Simulation summary

We ran r2SCAN on Ru substituting for Co at the coincidence interface of Si-terminated CoSi2(111) with Ru(0001) (substitution at the Co site under greatest compression, one solute per 0.86 nm², 7:13 surface-cell ratio, relative rotation 5.2°, Ru under 2% and 2% strain) (remark: not checked against measurements; an idealized interface, with no sites tried inside the Ru) and found that its segregation energy from a substitutional site in bulk CoSi2 (negative if bound) is -0.33 eV.
When chlorine substituted for silicon at the coincidence interface between silicon-terminated CoSi2(111) and nitrogen-terminated WC-structured TaN(0001) (solute on the most open Si site, one per 0.86 nm², 7:12 cell match, 10.9° rotation, TaN strain -2.2% and -2.2%) is calculated with r2SCAN (remark: not checked against measurements; an idealized interface, with no sites tried inside the TaN; a lower structure may exist; the clean interface may be only metastable), the segregation energy from a substitutional site in bulk CoSi2 (negative if bound) is -0.90 eV.
When Mn substituted for Si in the [1-10]-tilt Σ9 (221) symmetric grain boundary of fluorite CoSi2 (solute coverage of one atom per 1.27 nm²) is calculated with RPBE (remark: not checked against measurements; the solute relaxes over 1 Å off that site), the segregation energy from a substitutional site in bulk CoSi2 (negative if bound) (most stable site) is -0.92 eV.
When Cl_Co at the Si-terminated CoSi2(111)/Si-terminated 3C-SiC(111) coincidence interface (Co replaced by a solute atom 1.9 Å from the interface, coverage one solute per 1.10 nm², 9 and 13 surface cells matched, relative rotation 13.9°, SiC strained 1.5% and 1.5%) is calculated with r2SCAN (remark: not checked against measurements; an idealized interface, with no sites tried inside the SiC; a lower, rearranged form isn't counted), the segregation energy from a substitutional site in bulk CoSi2 (negative if bound) is -0.68 eV.